Computed values

a free-standing (111) film of 5 cation layers cut from polar orthorhombic (Pca21) ZrO2, polar axis c, with 2 × (OH⁻ added on the positive face and H⁺ added on the negative face) per 46 Å² cell | r²SCAN+rVV10 (remark: not checked against measurements; includes the effect of the field from its faces' net charge) | half the slab's total excess 2D stress along the 7.17 Å lattice vector (tensile positive): 3.55 N/m | excess stress per surface transverse to the 7.17 Å cell edge (positive values tensile): 3.04 N/m | unsigned excess shear stress τ per film face along the cell's 7.17 Å side: 0.90 N/m